rhombohedral barium titanate, Ir_Ba center, with the pure elements as reservoirs by DFT-HSE06 (remark: a hybrid suits this metal reservoir poorly; not checked against measurements) → formation energy with Fermi level at valence band top (charge +1) 5.73 eV, formation energy with Fermi level at valence band top (charge 0) 8.45 eV, formation energy with Fermi level at valence band top (charge -1) 11.22 eV
Al4Sb3As (space group P-43m), Sn on As's site, an ordered alloy, in the growth that favours it most, with chemical potentials relative to the elements of 0 eV for Sn and -1.22 eV for As by r²SCAN+rVV10 with HSE06 band edges (remark: not checked against measurements) → formation energy with Fermi level at valence band top (charge 0) 0.84 eV, formation energy with Fermi level at valence band top (charge -1) 1.25 eV, formation energy with Fermi level in mid gap 0.53 eV
silicon carbodiimide nitride (Si₂CN₄) (space group Aea2), Crᵢ center, with the pure elements as reservoirs by DFT-HSE06 (remark: a lower state may be missing; a hybrid suits this metal reservoir poorly; not checked against measurements) → formation energy with Fermi level at valence band top (charge -2) 10.79 eV, formation energy with Fermi level at valence band top (charge -4) 22.11 eV
antimonselite (antimony selenide), Moᵢ center, in the growth that favours it most, with chemical potentials relative to the elements of -1.3 eV for Mo by r²SCAN+rVV10 with HSE06 band edges (remark: a lower state may be missing; an unsure finite-size correction; not checked against measurements) → formation energy with Fermi level at valence band top (charge +6) -0.88 eV
magnesium cadmium telluride Mg₃CdTe₄ (space group P-43m), Ir_Cd center, an ordered alloy, in the growth that favours it most, with chemical potentials relative to the elements of 0 eV for Ir and -0.52 eV for Cd by r²SCAN+rVV10 with HSE06 band edges (remark: the defect may not keep this charge in a larger cell; an unsure finite-size correction; not checked against measurements) → formation energy with Fermi level at valence band top (charge +3) 2.16 eV
magnesium aluminate spinel, Arᵢ center, in the growth that favours it most, with chemical potentials relative to the elements of 0 eV for Ar by r²SCAN with HSE06 band edges (remark: a lower state may be missing; not checked against measurements) → formation energy with Fermi level at valence band top (charge +2) 3.58 eV, formation energy with Fermi level at valence band top (charge +1) 6.02 eV
rhombohedral perovskite lanthanum aluminate, Fe_Al center, in the growth that favours it most, with chemical potentials relative to the elements of 0 eV for Fe and -4.11 eV for Al by r²SCAN with HSE06 band edges (remark: not checked against measurements) → formation energy with Fermi level at valence band top (charge +2) -2.62 eV, formation energy with Fermi level at valence band top (charge +1) -1.20 eV, formation energy with Fermi level at valence band top (charge 0) 0.44 eV, formation energy with Fermi level at valence band top (charge -1) 4.33 eV, formation energy with Fermi level in mid gap 0.44 eV
galena (PbS) (space group Fm-3m), Ru on Pb's site, in the growth that favours it most, with chemical potentials relative to the elements of 0 eV for Ru and -0.23 eV for Pb by r²SCAN+rVV10 with HSE06 band edges (remark: not checked against measurements) → formation energy with Fermi level at valence band top (charge -3) 5.36 eV, formation energy with Fermi level at valence band top (charge -4) 6.44 eV, formation energy with Fermi level in mid gap 2.27 eV